Simulation summary

Al3Ta (I4/mmm, #139), (110) slab, outer planes as cut: Al2/AlTa/Al2/AlTa at depths of 0.0/1.4/2.7/4.1 Å, axes: 3.8 × 3.8 × 8.6 Å by RPBE//rev-vdW-DF2 (remark: not checked against measurements) → surface energy (at mid-range chemical potentials) 1.13 J/m²
(100) slab in vacuum with 4 cation layers cleaved from bulk rock-salt GaN (space group Fm-3m), bare by PBEsol on r2SCAN+rVV10 geometries (remark: not checked against measurements) → surface energy (mean of both faces) 1.04 J/m², energy relative to the bulk wurtzite (P63mc) phase 1163.2 meV per cation, energy of the crystal that it was cut from relative to the bulk wurtzite (P63mc) phase 873.2 meV per cation, magnitude of the difference between its faces' vacuum levels 0.00 eV
vacuum-separated ZrO2 (010) slab containing 6 cation layers and constructed from the monoclinic structure (space group P21/c), bare by HSE06 on r2SCAN+rVV10 geometries (remark: not checked against measurements) → surface energy (mean of both faces) 1.30 J/m², energy relative to the bulk monoclinic (P21/c) phase 361.4 meV per cation, magnitude of the difference between its faces' vacuum levels 0.00 eV
free-standing brookite TiO2 nanosheet with (100) faces and 6 cation layers, indexed on a 9.2 × 5.4 × 5.1 Å cell, with 4 H2O taken up on each face per 28 Å² cell by r2SCAN on r2SCAN+rVV10 geometries (remark: the same calculation in r2SCAN+rVV10 missed its lab check) → surface energy (mean of both faces, relative to the crystal and free H2O at 0 K) -0.95 J/m², energy change from the bare film (per H2O taken up, negative if favorable) -0.913 eV
(110) slab in vacuum with 10 cation layers cleaved from bulk rock-salt MgO (space group Fm-3m), 2×2 cell, with 2 HCl taken up on each face per 50 Å² cell by PBEsol on r2SCAN+rVV10 geometries (remark: not checked against measurements) → surface energy (mean of both faces, relative to the crystal and free HCl at 0 K) 0.54 J/m², energy relative to the bulk rock salt (Fm-3m) phase and free HCl at 0 K 83.9 meV per cation, energy change from the bare film (per HCl taken up, negative if favorable) -2.820 eV
freestanding (100)-oriented tetragonal HfO2 (P42/nmc) thin film with a thickness of 5 cation layers, indexed on a 3.6 × 3.6 × 5.2 Å cell, bare by r2SCAN on r2SCAN+rVV10 geometries (remark: not checked against measurements) → surface energy (mean of both faces) 1.73 J/m², energy relative to the bulk monoclinic (P21/c) phase 941.8 meV per cation, energy of the crystal that it was cut from relative to the bulk monoclinic (P21/c) phase 147.5 meV per cation, magnitude of the difference between its faces' vacuum levels 0.00 eV
PtAl2 (Fm-3m, #225), (221) slab, outer planes as cut: Al2/Pt/Al2/Pt at depths of 0.0/0.5/1.0/1.5 Å by RPBE//rev-vdW-DF2 (remark: not checked against measurements; the surface reconstructs far from this termination) → surface energy (at mid-range chemical potentials) 1.11 J/m²
a free-standing (001) film of 3 cation layers cut from monoclinic (P21/c) Hf0.5Zr0.5O2, Hf and Zr in alternate planes, bare by one-shot HSE06 on r2SCAN+rVV10 orbitals and geometries (remark: not checked against measurements; it may have no barrier to the lower form; only metastable) → surface energy (mean of both faces) 1.74 J/m², energy relative to the bulk monoclinic (P21/c) phase 962.1 meV per cation
free-standing θ-Al2O3(001) slab (C2/m) with 6 cation layers, indexed on a 11.8 × 2.9 × 5.6 Å cell, 2×1 cell, with 2 NH3 taken up on each face per 34 Å² cell by r2SCAN on r2SCAN+rVV10 geometries (remark: not checked against measurements) → surface energy (mean of both faces, relative to the crystal and free NH3 at 0 K) 0.53 J/m², energy relative to the bulk α (corundum, R-3c) phase and free NH3 at 0 K 148.0 meV per cation, energy of the crystal that it was cut from relative to the bulk α (corundum, R-3c) phase 54.6 meV per cation, energy change from the bare film (per NH3 taken up, negative if favorable) -2.111 eV
free-standing (110) film of 10 cation layers cut from zinc blende (F-43m) ZnO, indexed on a 4.5 × 4.5 × 4.5 Å cell, bare by LDA on r2SCAN+rVV10 geometries (remark: not checked against measurements) → surface energy (mean of both faces) 1.20 J/m², energy relative to the bulk wurtzite (P63mc) phase 231.9 meV per cation, energy of the crystal that it was cut from relative to the bulk wurtzite (P63mc) phase 13.2 meV per cation, magnitude of the difference between its faces' vacuum levels 0.00 eV
7-cation-layer free-standing (11-20) slab of hexagonal wurtzite AlN (P63mc), bare by one-shot HSE06 on r2SCAN+rVV10 orbitals and geometries (remark: not checked against measurements) → surface energy (mean of both faces) 2.45 J/m², energy relative to the bulk wurtzite (P63mc) phase 584.1 meV per cation
Ni2Si (Pnma, #62), (111) slab, outer planes as cut: Ni/Ni/Ni/Ni at depths of 0.0/0.2/0.3/0.4 Å, axes: 5.0 × 3.7 × 7.0 Å by RPBE//rev-vdW-DF2 (remark: not checked against measurements) → surface energy (at mid-range chemical potentials) 2.11 J/m²
NiAl (Pm-3m), (430) surface, unreconstructed, vicinal to (110), second lowest-energy edge termination in PBEsol at midway chemical potentials, whose least coordinated atom is Ni with 8 neighbours, with 0.5 fewer Al atoms per period than the crystal and its terraces would have by PBEsol (remark: not checked against measurements) → surface energy (chemical potentials midway between the pure elements' limits) 2.15 J/m²
Mo (Im-3m, #229), (6 5 -1) facet, unreconstructed, vicinal to (110) by PBEsol (remark: not checked against measurements) → surface energy 3.29 J/m²
ScSi (Cmcm), (110) surface, outer planes as cut: Si/Si/Sc/Sc at depths of 0.0/0.6/1.6/2.7 Å, axes: 4.0 × 9.9 × 3.7 Å by r2SCAN+rVV10//rev-vdW-DF2 (remark: not checked against measurements) → surface energy (at mid-range chemical potentials) 2.10 J/m²
NiSi (Pnma), (111) surface, outer planes as cut: Si/Ni/Si2/Ni at depths of 0.0/0.2/0.4/0.6 Å, axes: 5.2 × 3.4 × 5.6 Å by RPBE//rev-vdW-DF2 (remark: not checked against measurements) → surface energy (at mid-range chemical potentials) 1.40 J/m²